{"formula": "hydroxylated (101) face of α-cristobalite SiO2 with 4.9 OH nm⁻² present as single silanols", "case": "band of the umbrella of CH3 bonded to Mo (one mode per cell) at the reacting site after the step O-MoCl4* + AlMe3 → O-MoMeCl3* + AlMe2Cl (earlier: MoCl5 binds at O-H and loses Cl as HCl), 1.6 nm² surface cell", "xc": "rev-vdW-DF2", "remark": "not checked against measurements; the product may have lower forms", "integrated IR absorption intensity per cell, polarised along the surface normal [km/mol]": 5.0}
{"formula": "polar orthorhombic (Pca21) HfO2 with Si on 6.25% of the cation sites and Ti on 6.25% of the cation sites", "case": "stress-free, one quasi-random Hf28Si2Ti2O64 cell, uniform polarization reversal with oxygen crossing the cation planes, through Pbcm", "xc": "GGA-PBEsol", "remark": "the same calculation in r2SCAN+rVV10 missed its lab check; the polar phase is strongly distorted; real films switch at far lower fields", "intrinsic coercive field from max. dE/dP along the path, forward switching [MV/cm]": 24.1, "backward-switching intrinsic Ec, from the steepest gradient of the energy–polarization path [MV/cm]": 22.3}
{"formula": "zinc-blende GaAs", "sg": "F-43m", "case": "Os on Ga's site, charge 0, spin 1/2, about C3v symmetry", "xc": "HSE", "remark": "sensitive to the k-mesh", "total spin population on the As atoms [electrons]": 0.25, "total spin population on the Ga atoms [electrons]": 0.21, "total spin population on the Os atoms [electrons]": 0.54}
{"formula": "tetragonal perovskite PbTiO3", "case": "Be_Ti", "xc": "HSE", "remark": "a further charge may be stable", "most positive stable charge state [e]": 0.00, "lowest stable defect charge state [e]": -2}
{"formula": "surface reaction SiH2Cl2* → SiH2Cl* + Cl* over Si-terminated Mo3Si(110) with a preadsorbed Cl density of 8.9 per nm²", "case": "supercell area of 1.35 nm²", "xc": "optB88-vdW//rev-vdW-DF2", "remark": "not checked against measurements; it may split as it lands; the layer rearranges into a higher form than its reference, and a lower one may exist", "reaction energy for separately adsorbed reactants and products [eV]": 2.12}
{"formula": "Si2N2O", "sg": "Cmc21, orthorhombic", "case": "B_Si-O_N pair, charge -1, spin 1/2, about C1 symmetry, nucleus: N with 1 B at 1.54 Å and 2 Si at 1.69 to 1.71 Å, 1.54 Å from the atom with the most spin", "xc": "r2SCAN on HSE06 geometries", "remark": "this charge is never the stable one", "¹⁴N quadrupole coupling constant e²qQ/h [MHz]": -2.09, "spin density integrated over the atom's Voronoi cell [electrons]": 0.061}
{"formula": "the gas-phase ligand exchange IrF6 + In(CH3)3 → Ir(CH3)F5 + In(CH3)2F", "xc": "ωB97X-D3(BJ)", "ΔrS(298 K, 1 bar) [J/(mol K)]": 23.3, "ZPE contribution to the enthalpy of reaction [kJ mol⁻¹]": 2.2}
{"formula": "Sc-doped polar orthorhombic HfO2 (Pca2₁) with Sc on 6.25% of cation sites and charge-compensating vacancies on 1.56% of O sites", "case": "biaxially strained (+3%) (111) film, single Hf30Sc2O63 SQS, coherent polarization reversal through the tetragonal structure", "xc": "HSE06 on r2SCAN+rVV10 geometries", "remark": "not checked against measurements; the tetragonal structure is distorted", "energy barrier for polarization reversal [meV per formula unit]": 34.8}
{"formula": "tetragonal P4mm KNbO3(001) slab between two TiN(001) contacts held at the same potential", "case": "16 cation planes thick, ending in NbO2 below and KO above, rock-salt TiN strained to fit the film, started as one domain, polarized toward the top interface, polarity named as it started, planes counted from the interface that the polarization points away from", "xc": "r2SCAN+rVV10", "remark": "not checked against measurements; the electrode is strained by up to 6.0%; the film split into two opposed domains, so its polarization and field are only means", "out-of-plane polar shift between the cation and anion sublattices at cation layer 13 [Å]": -0.16, "out-of-plane polar shift between the cation and anion sublattices at cation layer 14 [Å]": -0.14, "out-of-plane polar shift between the cation and anion sublattices at cation layer 15 [Å]": -0.20, "out-of-plane polar shift between the cation and anion sublattices at cation layer 16 [Å]": -0.41}
{"formula": "Zn_i near the a-Al2O3/a-InGaZn4O7 interface", "case": "4.0 Å into the amorphous Al2O3 from interface 1, bonded to 5 O at charge +2, Fermi level at the VBM of amorphous InGaZn4O7, against hcp Zn", "xc": "HISS", "remark": "one site in one model; not converged with the cell's size; a hybrid's energy for a metal is a doubtful reference; not checked against measurements", "defect formation energy E_f for q = +2 [eV]": -6.34}
{"formula": "clean (10-10)-oriented AlN surface", "case": "reaction GeH4(g) → GeH3* + H* (dissociative adsorption; GeH3 goes to the Al atom and H to the N atom) at two top atoms that face each other across a trough (bare Al and bare N), 1.23 nm² supercell", "xc": "r2SCAN+rVV10", "remark": "this method missed its lab check on barriers", "activation barrier from the adsorbed state [eV]": 0.37, "saddle-point energy relative to the separated reactants [eV]": -0.20, "activation energy of the reverse reaction [eV]": 1.76}
{"formula": "clean (110) surface of RuAl", "case": "Co atom (bonded to 5 C, and to 2 Al and 2 Ru of the surface) of intact adsorbed CoCp2, areal coverage of 1.00 per square nanometer", "xc": "r2SCAN ΔSCF on r2SCAN+rVV10 geometries", "remark": "not checked against measurements; partly dissociated, with a bond stretched by over 18%; may be in another magnetic state; at best metastable, as a reacted form is lower; less sure for a transition metal in a compound", "core-level Co 2p3/2 binding-energy shift (relative to Co bonded to 7 C in gaseous CoCp(CO)2, after adding the adsorbate-free surface's work function) [eV]": -3.84, "initial-state part of the Co 2p3/2 shift (relative to Co bonded to 7 C in gaseous CoCp(CO)2, after adding the adsorbate-free surface's work function) [eV]": -0.49, "final-state (screening) part of the Co 2p3/2 shift (relative to Co bonded to 7 C in gaseous CoCp(CO)2, after adding the adsorbate-free surface's work function) [eV]": -3.35}
{"formula": "Si-Si bond cleavage in Si(OH)3-SiH2PH2 by OH⁻ in aqueous solution (P-doped Si cluster model)", "case": "with 3 extra explicit water molecules and 1 M etchant, via an associative route", "xc": "ωB97M-V/SMD//B3LYP-D4", "remark": "this method missed its lab check", "ΔEel(separated reactants → product complex) [kJ mol⁻¹]": -186.5}
{"formula": "gas-phase ligand exchange WH2Cp2 + Al(C2H5)3 → WH(C2H5)Cp2 + AlH(C2H5)2", "xc": "transition-state theory with Eckart tunneling on r2SCAN-D4//ωB97X-D3(BJ)", "remark": "not checked against measurements", "log10(k∞/cm³ molecule⁻¹ s⁻¹) at 100 °C": -36.6, "log10(k∞/cm³ molecule⁻¹ s⁻¹) at 200 °C": -32.3, "log10(k∞/cm³ molecule⁻¹ s⁻¹) at 300 °C": -29.4, "log10(k∞/cm³ molecule⁻¹ s⁻¹) at 400 °C": -27.4}
{"formula": "InAl3As4", "sg": "P-43m", "case": "Ti on Al's site, an ordered alloy", "xc": "DD-RSH-CAM", "remark": "this method missed its lab check on levels", "full width at half maximum of the emission band at 300 K for hole capture at charge -1 [eV]": 0.22}
{"formula": "amorphous Ta2O5 with a surface OH density of 4.7 nm⁻²", "case": "surface O atom (bonded to 2 Ta, and to Zr of the adsorbate; 2.6 Å below the adsorbate-free surface's top heavy atom) beside the adsorbed product of the step O-Zr(NMe2)3* + H2O → O-Zr(NMe2)2(OH)* + HNMe2 (earlier: Zr(NMe2)4 binds at O-H and loses NMe2 as HNMe2), areal coverage of 0.79 per square nanometer", "xc": "r2SCAN ΔSCF on r2SCAN+rVV10 geometries", "remark": "its lab check passed, but had no case like this; one small patch, and a learned potential made the glass; the surface is metastable, as it has a lower form; one NMe2 had taken a further hydrogen beforehand, which the equation doesn't show; the product may have lower forms", "O 1s BE (vs. E_vac of the adsorbate-free surface, one-point calibration to experiment) [eV]": 535.61, "EB(O 1s) − EB(substrate O 1s) [eV]": 0.38, "initial-state component of the O 1s binding energy shift with respect to the substrate line [eV]": 0.32, "ΔBE_final(O 1s) vs. substrate peak [eV]": 0.06}
{"formula": "Ge(100)-(2×1), with one OH and one H on each dimer, and every OH on the same side of the row", "case": "band of the C-C stretch of CH3 bonded to C (mixed with the N-C stretch of CH3 bonded to N; N-C stretch of CH2 bonded to C and N; the 2nd highest in wavenumber of 3 such; one mode per cell) at the reacting site after the step O-H* + Hf(NEtMe)4 → O-Hf(NEtMe)3* + HNEtMe, 1.3 nm² cell", "xc": "r2SCAN+rVV10", "remark": "not checked against measurements; the product may have lower forms", "integrated IR absorption intensity per cell, polarised along the surface normal [km/mol]": 4.2}
{"formula": "amorphous In-Ga-O with In:Ga = 1:5", "case": "Ga atom (bonded to 4 O; 3.42 Å from the defect) at an O vacancy (charge 0; the missing O was bonded to 3 Ga; nearest metals Ga at 1.5 Å, Ga at 1.6 Å, Ga at 2.1 Å, Ga at 3.3 Å and Ga at 3.4 Å)", "xc": "HSE06 on r2SCAN geometries", "remark": "such values missed their lab check; a learned potential made the glass", "nuclear quadrupole coupling constant C_Q of ⁷¹Ga [MHz]": -20.8}
{"formula": "single copper adatom on Al(111) whose surface layer is a quarter Pb", "xc": "transition-state theory on PBEsol with r2SCAN+rVV10's prefactor", "remark": "not checked against measurements; the adatom is metastable, as it's lower once it enters or rearranges the surface; the added element's arrangement is assumed", "adatom hop rate per path along the easy diffusion direction at 25 °C [s⁻¹]": 2.0, "adatom hop rate per path along the easy diffusion direction at 100 °C [s⁻¹]": 600, "adatom hop rate per path along the easy diffusion direction at 250 °C [s⁻¹]": 390000, "adatom hop rate per path along the easy diffusion direction at 400 °C [s⁻¹]": 1.4e+07}
{"formula": "a-WO3", "case": "reaction W-O + NH3 → W-NH2 + H-O of one molecule with one W-O bond, at the bond giving the lowest saddle point located", "xc": "PBE0-D3(BJ) on r2SCAN+rVV10 geometries", "remark": "barely checked against measurements; a learned potential made the glass; its cells are open ones, with large voids; probably about 0.2 eV too low, to judge by coupled cluster on molecules; the search is unsure in glasses with a metal", "ETS − E(lowest state of the molecule beside the bond) [eV]": 0.90}
{"formula": "GaN(10-10) passivated with one NH2 group on every outermost Ga and one H atom on every outermost N", "case": "band of the twist of NH2 bonded to Ga and Hf (mixed with the rock of NH2 bonded to Ga; one mode per cell) at the reacting site after the step N-H* + HfCl4 → N-HfCl3* + HCl, 1.0 nm² surface cell", "xc": "r2SCAN+rVV10", "remark": "the product may have lower forms", "ω_harm [1/cm]": 913, "harmonic frequency ω of the deuterated analog (D for H) [1/cm]": 657}
{"formula": "NiAl", "sg": "Pm-3m, cubic", "case": "unsupported Ø 1.94 nm nanowire with [110] axial orientation, made, longitudinal transport at 300 K, one 102-atom Al51Ni51 unit per period", "xc": "RPBE on rescaled r2SCAN geometries", "remark": "not checked against measurements", "conductance in the ballistic limit [G₀]": 22.3, "conductance per unit cross-section in the ballistic limit [×10¹⁵ S/m²]": 0.563, "ratio of ballistic conductance per cross-sectional area to that of the bulk": 0.564, "relative conductivity σ/σ_bulk (constant-τ approximation, same τ for both)": 0.333}
{"formula": "second intermediate of Si–Si bond scission in Si(SiH3)F2–SiH3 (Si cluster model) by aqueous HF2⁻", "case": "2 further explicit waters, etchant at 1 mol/L, associative path; at this point: with the bond broken and a new group on the center", "xc": "B3LYP-D4/C-PCM", "Si–Si distance to the leaving group [Å]": 4.118}
{"formula": "an adlayer of CN on Al/Cu-terminated θ-CuAl2(101)", "case": "1.41 nm² cell", "xc": "r2SCAN+rVV10//rev-vdW-DF2", "remark": "not checked against measurements; the surface itself rearranges; at best metastable in rev-vdW-DF2; may be far too high, as forms that rebuild the surface were set aside", "adlayer energy of formation normalized per adsorbate, 7.8 adsorbates per nm², reference gases CH4, NH3 and H2 [eV]": 2.69, "adlayer energy of formation normalized per adsorbate, 8.5 adsorbates per nm², reference gases CH4, NH3 and H2 [eV]": 2.78}